Calculated properties

DFT (r2SCAN) run on Li2AgSb (lithium silver antimonide) (space group F-43m, no. 216) finished: effective hole mass mh* along the direction of largest mass = 0.21 m_e, separation ΔE between the top valence band and the next lower band at the hole band edge = 0.00 eV, smallest splitting between the lowest and next conduction bands near the conduction band minimum = 1.61 eV, smallest energy separation to the next band among states near the valence band maximum = 0.00 eV, splitting between the spin-up and spin-down conduction band minima = 0.00 eV, abs(Ev↑ − Ev↓) = 0.00 eV
a calculation of effective masses (r2SCAN on HSE06's structure, without spin-orbit coupling) run on NaCuZrSe3 (sodium copper zirconium selenide) (space group Pnma, no. 62) (remark: or more) finished: effective hole mass mh* along the direction of largest mass = 50 m_e
r2SCAN+rVV10 run on CrSeI (space group Pmmn, no. 59) finished: effective hole mass mh* along the direction of largest mass = 3.14 m_e, separation ΔE between the top valence band and the next lower band at the hole band edge = 0.09 eV, smallest splitting between the lowest and next conduction bands near the conduction band minimum = 0.00 eV, smallest energy separation to the next band among states near the valence band maximum = 0.00 eV
DFT (r2SCAN) run on InGaO3 (indium gallium oxide) (space group R3c, no. 161) finished: effective hole mass mh* along the direction of largest mass = 2.49 m_e, separation ΔE between the top valence band and the next lower band at the hole band edge = 0.22 eV, minimum vertical separation between the two lowest conduction bands near the CBM = 3.36 eV, smallest energy separation to the next band among states near the valence band maximum = 0.00 eV
r2SCAN+rVV10 run on Mo2SBr2 (space group Cmcm, no. 63) (remark: or more) finished: effective hole mass mh* along the direction of largest mass = 50 m_e
DFT (r2SCAN) run on ordered Cd0.5Zn0.5GeO3 (space group P21/c, no. 14) finished: effective hole mass mh* along the direction of largest mass = 15.89 m_e, separation ΔE between the top valence band and the next lower band at the hole band edge = 0.07 eV, smallest splitting between the lowest and next conduction bands near the conduction band minimum = 2.11 eV, smallest energy separation to the next band among states near the valence band maximum = 0.01 eV, splitting between the spin-up and spin-down conduction band minima = 0.00 eV, abs(Ev↑ − Ev↓) = 0.00 eV
DFT (r2SCAN) run on GeCl2 (space group P41212, no. 92) finished: effective hole mass mh* along the direction of largest mass = 9.85 m_e, valence-band DOS effective mass = 1.80 m_e, separation ΔE between the top valence band and the next lower band at the hole band edge = 0.00 eV, smallest energy separation to the next band among states near the valence band maximum = 0.00 eV
DFT (r2SCAN) run on CuPbAsO4 (space group P-1, no. 2) finished: effective hole mass mh* along the direction of largest mass = 30.08 m_e, separation ΔE between the top valence band and the next lower band at the hole band edge = 0.58 eV, minimum vertical separation between the two lowest conduction bands near the CBM = 1.02 eV, smallest energy separation to the next band among states near the valence band maximum = 0.41 eV
r2SCAN+rVV10 run on naphthalene (C10H8) finished: effective hole mass mh* along the direction of largest mass = 16.02 m_e, separation ΔE between the top valence band and the next lower band at the hole band edge = 0.00 eV, smallest splitting between the lowest and next conduction bands near the conduction band minimum = 0.09 eV, smallest energy separation to the next band among states near the valence band maximum = 0.00 eV, splitting between the spin-up and spin-down conduction band minima = 0.00 eV, abs(Ev↑ − Ev↓) = 0.00 eV
r2SCAN+rVV10 run on SiAsH (space group Cmc21) finished: effective hole mass mh* along the direction of largest mass = 2.23 m_e, valence-band DOS effective mass = 2.24 m_e, separation ΔE between the top valence band and the next lower band at the hole band edge = 0.19 eV, smallest energy separation to the next band among states near the valence band maximum = 0.16 eV
r2SCAN+rVV10 run on SrAl2P2 (space group P63/mmc) finished: effective hole mass mh* along the direction of largest mass = 0.58 m_e, separation ΔE between the top valence band and the next lower band at the hole band edge = 1.58 eV, smallest splitting between the lowest and next conduction bands near the conduction band minimum = 0.00 eV, smallest energy separation to the next band among states near the valence band maximum = 1.39 eV, heavier-carrier mean m* = 0.38 m_e, contrast between the preferred directions of electrons and holes = 51.7
r2SCAN+rVV10 run on NaMnBi (space group Cmcm) finished: effective hole mass mh* along the direction of largest mass = 1.99 m_e, separation ΔE between the top valence band and the next lower band at the hole band edge = 0.36 eV, smallest splitting between the lowest and next conduction bands near the conduction band minimum = 0.03 eV, smallest energy separation to the next band among states near the valence band maximum = 0.07 eV
r2SCAN+rVV10 run on Sb2AsS2 (space group C2/m) finished: effective hole mass mh* along the direction of largest mass = 0.78 m_e, separation ΔE between the top valence band and the next lower band at the hole band edge = 0.62 eV, smallest splitting between the lowest and next conduction bands near the conduction band minimum = 0.52 eV, smallest energy separation to the next band among states near the valence band maximum = 0.54 eV, mean in-plane effective mass of holes mh* = 0.37 m_e
DFT (r2SCAN) run on LuOI (space group P4/nmm) finished: effective hole mass mh* along the direction of largest mass = 4.47 m_e, separation ΔE between the top valence band and the next lower band at the hole band edge = 0.22 eV, smallest splitting between the lowest and next conduction bands near the conduction band minimum = 0.00 eV, smallest energy separation to the next band among states near the valence band maximum = 0.00 eV, r2SCAN hole effective mass averaged in the layer plane = 0.47 m_e
DFT (r2SCAN) run on SrBaGeO4 (space group Pnma, no. 62) finished: effective hole mass mh* along the direction of largest mass = 10.91 m_e, separation ΔE between the top valence band and the next lower band at the hole band edge = 0.08 eV, smallest splitting between the lowest and next conduction bands near the conduction band minimum = 0.88 eV, smallest energy separation to the next band among states near the valence band maximum = 0.00 eV, splitting between the spin-up and spin-down conduction band minima = 0.00 eV, abs(Ev↑ − Ev↓) = 0.00 eV
r2SCAN+rVV10 run on Ga2GeTe (space group Pmc21) finished: effective hole mass mh* along the direction of largest mass = 0.83 m_e, separation ΔE between the top valence band and the next lower band at the hole band edge = 0.03 eV, smallest splitting between the lowest and next conduction bands near the conduction band minimum = 0.07 eV, smallest energy separation to the next band among states near the valence band maximum = 0.01 eV, heavier-carrier mean m* = 0.71 m_e